We ran DFT-r2SCAN on In2Al3GaAs4Sb2 (space group Cm) and found that its volumetric mass density is 4.780 g/cm³, its average distance from each atom to its closest neighbor is 2.536 Å, its unit-cell parameter a is 18.43 Å, its b-axis lattice constant is 4.227 Å, its lattice parameter c is 8.475 Å and its angle β between the conventional lattice vectors a and c is 103.6 °.

When beta-gallium(II) sulfide (space group P6$_3$/mmc, hexagonal) (-1.5% uniaxial strain along [0001]) is calculated with r2SCAN+D3(BJ), the mean transverse normal strain is 0.117 %.

When SrPtZn$_2$ (space group R-3m, rhombohedral) is calculated with r2SCAN+SOC, the mean density of states in a window of roughly ±0.2 eV centred on E$_F$ is 0.448 states/eV per atom and the average electron speed at the Fermi level is 5.890 10⁵ m/s.

We ran WC on RbAlAsH (space group P3m1, trigonal) and found that its theoretical bandgap energy is 2.0 eV.

We ran SevenNet-0 (machine-learned potential) on Ge$_3$Si$_2$C (space group P3m1, trigonal) and found that its bulk modulus is 82 GPa.

When ZrNb$_2$C$_2$ (space group Immm, orthorhombic) is calculated with PBEsol+DMFT, the largest long-lived d-shell local moment in the paramagnetic state is 0.000 μ_B, the largest instantaneous d-shell magnetic moment is 1.675 μ_B and the m*/m$_{band}$ is 1.060.

We ran AM05 on K$_3$SbTe$_3$ (space group R3m, rhombohedral) (remark: doubtful: it includes the strain energy of another functional's geometry) and found that its ΔH$_f$ is -0.7 eV per atom.

When CsNdS$_2$ (space group R-3m, rhombohedral) is calculated with DFT-PBEsol, the volume per atom is 30 A^3/atom.

When Li7TaO6 (space group R3) (+1.2% biaxial strain in the (0001) plane) is calculated with DFT-r2SCAN, the theoretical minimum direct band gap is 5.196 eV.

When LiNbIrIn (space group F-43m, cubic) is calculated with PBEsol on HSE06 bands + SOC, the 300 K electron mobility averaged over x, y and z is 257.1 cm²/(V s) and the hole mobility at 300 K averaged over x, y and z is 376.8 cm²/(V s).

We ran DFT-HSE06 on LiGeNO (space group Pmmn) and found that its theoretical bandgap energy is 3.5 eV.

We ran DFT-HSE06 on silver aluminum selenide (space group P-4m2, tetragonal) and found that its theoretical minimum direct band gap is 1.841 eV. Experiment gives AgAlSe2 (chalcopyrite, I-42d) a band gap of 2.55 eV.

We ran DFT-HSE06 on Al$_4$N$_3$As (space group Pmm2, orthorhombic) and found that its ΔH$_f$ is -1.0 eV per atom.

We ran PBEsol+D3 on Sr$_4$Bi$_2$O (space group I4/mmm, tetragonal) and found that its highest Γ-point phonon frequency of the simulation cell is 302.4 1/cm.

When Na$_2$TlBiBr$_6$ (space group R3, rhombohedral) is calculated with DFT-PBEsol, the C33 is 21.30 GPa, the C44 is 6.79 GPa, the highest Γ-point phonon frequency of the simulation cell is 158.9 1/cm, the ν$_H$ is 0.360, the longitudinal sound velocity v$_l$ (polycrystalline) is 2.208 km/s and the polycrystalline transverse sound velocity is 1.033 km/s.

When Mg$_3$ZnS$_3$Te (space group R3m, rhombohedral) (on the lattice of Cd3ZnS3Te) is calculated with DFT-HSE06 (remark: without LO-TO splitting), the highest Γ-point phonon frequency is 310 1/cm.

We ran r2SCAN+rVV10 on InCu (space group Pmma, orthorhombic) and found that its ΔH$_f$ is 0.1 eV per atom.

We ran DFT-PBEsol on Ti$_2$WAl (space group P4/mmm, tetragonal) (remark: without LO-TO splitting) and found that its highest Γ-point phonon frequency is 316 1/cm.

We ran DFT (LDA) on TaMoSi$_3$C$_5$ (space group R3m, rhombohedral) (remark: doubtful: it includes the strain energy of another functional's geometry) and found that its ΔH$_f$ is 0.1 eV per atom.

We ran DFT-PBEsol on LiAgB$_2$S$_4$ (space group I-4, tetragonal) and found that its relative permittivity ε$_r$ (electronic contribution, averaged over directions) is 6.830 and its directionally averaged long-wavelength refractive index is 2.614.

When BaPtTe (space group P-6m2, hexagonal) is calculated with PET-OMat-S (machine-learned potential), the bulk modulus is 54 GPa.

When Ba2SnPbO6 (space group C2/m) is calculated with DFT-PBEsol (remark: doubtful: the cell and its end members may not have kept one structure), the energy of mixing ΔE$_{mix}$ (reference states: BaPbO$_3$ and BaSnO$_3$, both in space group Imma) is 6.916 meV per atom.

We ran DFT-r2SCAN on W$_4$Si$_7$Ge (space group Imm2, orthorhombic) and found that its ΔH$_f$ is -0.2 eV per atom.

When Mg2Sn2Se3Te (space group Cm) (-2% biaxial strain in the (100) plane) is calculated with DFT-PBEsol, the volume per atom is 24 A^3/atom.